DFT results

crystal  space group  case  method  mean electron mass [m_e]
CuSbBr₄  -  nanosheet  DFT (PBEsol)  0.34
ordered AlSe₀.₅S₀.₅  P6̄m2  -  vdW-DF  0.58
SnHfSr₃O₇  I4mm  +0.75% biaxial strain in the (001) plane  revPBE  0.47
NaHHf₂O₅  Cm  -  PBE+D3(BJ)  0.61